Crystal	Space group	Case	Method	Remark	Result
Ni3Ag	Pm-3m	on the lattice of Ni3In	HSE06	-	density of states within about 0.2 eV of the Fermi level 0.636 states/eV per atom; spin polarisation near the Fermi level -71.55 %; largest spin moment on one atom 0.837 μB
ZrCuGe2	P4/nmm	-	HSE06	-	density of states within about 0.2 eV of the Fermi level 0.339 states/eV per atom
Nb2SnS3Se3	P3m1	-	rVV10	-	density of states within about 0.2 eV of the Fermi level 0.524 states/eV per atom; shear modulus (Hill average) 25.31 GPa; Young's modulus (Hill average) 63.24 GPa; elastic constant C11 124.3 GPa; elastic constant C12 31.85 GPa; elastic constant C13 16.54 GPa
WNb2CN2	Amm2	-	HSE12s+SOC	-	density of states within about 0.2 eV of the Fermi level 0.042 states/eV per atom
TiMnTe4	P-3m1	external pressure of 2 GPa	r2SCAN+rVV10	-	density of states within about 0.2 eV of the Fermi level 0.499 states/eV per atom; spin polarisation near the Fermi level 47.75 %; largest spin moment on one atom 3.543 μB
Sr2PdGa3	Pmm2	-	optB88-vdW	doubtful: it relaxed to a cell whose proportions differ from the given one's by over 8%	density of states within about 0.2 eV of the Fermi level 0.625 states/eV per atom
Zn3Si	Pmm2	-	r2SCAN	-	density of states within about 0.2 eV of the Fermi level 0.279 states/eV per atom; mean Fermi velocity 12.31 10⁵ m/s
Ca4PtPd	C2/m	-	r2SCAN	-	density of states within about 0.2 eV of the Fermi level 0.406 states/eV per atom; shear modulus (Hill average) 7.56 GPa; Young's modulus (Hill average) 20.42 GPa; Poisson's ratio (Hill average) 0.350; longitudinal speed of sound in a polycrystal 2.888 km/s; transverse speed of sound in a polycrystal 1.386 km/s
NbMoSeTe3	P3m1	biaxially strained by -1.5% in the (0001) plane	LDA	-	density of states within about 0.2 eV of the Fermi level 0.574 states/eV per atom; largest spin moment on one atom 0.000 μB
AlRh	I4_1/amd	-	SCAN	-	density of states within about 0.2 eV of the Fermi level 0.796 states/eV per atom; mean Fermi velocity 4.161 10⁵ m/s
Ba2PtAu	Amm2	-	HSE06	-	density of states within about 0.2 eV of the Fermi level 0.481 states/eV per atom; mean Fermi velocity 5.522 10⁵ m/s
CdO	Fm-3m	-	rev-vdW-DF2	-	density of states within about 0.2 eV of the Fermi level 0.257 states/eV per atom; mean Fermi velocity 2.272 10⁵ m/s
YAl2Si2	C2/m	-	LDA+SOC	-	density of states within about 0.2 eV of the Fermi level 0.580 states/eV per atom
ScPd5Sb	P4/mmm	-	r2SCAN+D3(BJ)	-	density of states within about 0.2 eV of the Fermi level 0.205 states/eV per atom
HfTiTe4	P2/m	external pressure of 4.5 GPa	r2SCAN+rVV10	-	density of states within about 0.2 eV of the Fermi level 0.322 states/eV per atom
NbSi3CGe3	Pmm2	-	r2SCAN	-	density of states within about 0.2 eV of the Fermi level 0.414 states/eV per atom
HfIrCu	Cmcm	-2.25% (010) biaxial strain, out-of-plane dimension fixed	PBEsol	-	density of states within about 0.2 eV of the Fermi level 0.518 states/eV per atom; energy relative to the unstrained cell 24.63 meV/atom; mean in-plane stress, positive in tension -11.84 GPa
Ti4N	Pm-3m	in the unit cell of Zr4N	r2SCAN	doubtful: the cells may be in different spin or electronic states, so their differences needn't come from the stated change	density of states within about 0.2 eV of the Fermi level 1.005 states/eV per atom; Drude plasma energy (mean over directions) 2.684 eV; resistivity times mean free path, ρλ (mean over directions) 18.06 10⁻¹⁶ Ω m²
OsSi2	Fm-3m	in the unit cell of FeSi2	AM05	-	density of states within about 0.2 eV of the Fermi level 0.518 states/eV per atom; mean Fermi velocity 7.587 10⁵ m/s
TiAu2Zn	P4/mmm	-	LDA	-	density of states within about 0.2 eV of the Fermi level 0.794 states/eV per atom; mean Fermi velocity 4.794 10⁵ m/s
Y3Ru2Ni	P4/mmm	+2% biaxial strain in the (110) plane	PBEsol	-	density of states within about 0.2 eV of the Fermi level 0.453 states/eV per atom; energy relative to the unstrained cell 7.797 meV/atom; mean in-plane stress, positive in tension 3.176 GPa
BaIrF6	R-3m	-	PBEsol	-	density of states within about 0.2 eV of the Fermi level 0.930 states/eV per atom; spin polarisation near the Fermi level -97.99 %; shear modulus (Hill average) 19.10 GPa; Young's modulus (Hill average) 51.39 GPa; elastic constant C11 80.24 GPa; elastic constant C12 42.88 GPa
CaAu2Al	R-3m	-	PBEsol	-	density of states within about 0.2 eV of the Fermi level 0.447 states/eV per atom; mean Fermi velocity 8.089 10⁵ m/s; shear modulus (Hill average) 28.56 GPa; Young's modulus (Hill average) 74.19 GPa; elastic constant C11 146.3 GPa; elastic constant C12 65.60 GPa
Ba3MgAg2	P4/mmm	in the unit cell of Ca3MgAg2	r2SCAN+SOC	-	density of states within about 0.2 eV of the Fermi level 0.901 states/eV per atom
CoNi5	Cmmm	in the unit cell of CoCu5	PBEsol	-	density of states within about 0.2 eV of the Fermi level 1.492 states/eV per atom; spin polarisation near the Fermi level -76.85 %; largest spin moment on one atom 1.827 μB
TiSnTaSe6	P3m1	-1% biaxial strain in the (10-10) plane	BEEF-vdW	-	density of states within about 0.2 eV of the Fermi level 0.372 states/eV per atom; energy relative to the unstrained cell 0.978 meV/atom; mean in-plane stress, positive in tension -0.541 GPa
TiMo2S5Se	P3m1	-	PBEsol	-	density of states within about 0.2 eV of the Fermi level 0.203 states/eV per atom
Y2PdCd	P4/mmm	-	HSE12s	-	density of states within about 0.2 eV of the Fermi level 0.559 states/eV per atom; mean Fermi velocity 4.941 10⁵ m/s
ZrIrAuAl	F-43m	-	LDA	-	density of states within about 0.2 eV of the Fermi level 0.585 states/eV per atom; mean Fermi velocity 4.719 10⁵ m/s
LaCuO3	R-3c	-1.5% biaxial strain in the (10-10) plane	r2SCAN	-	density of states within about 0.2 eV of the Fermi level 0.249 states/eV per atom; energy relative to the unstrained cell 4.352 meV/atom; mean in-plane stress, positive in tension -4.228 GPa
Y2ZrN3	P-3m1	external pressure of 16 GPa	HSE12s	-	density of states within about 0.2 eV of the Fermi level 0.155 states/eV per atom
YTiIr2	P4/mmm	-	LDA	-	density of states within about 0.2 eV of the Fermi level 0.826 states/eV per atom; mean Fermi velocity 3.110 10⁵ m/s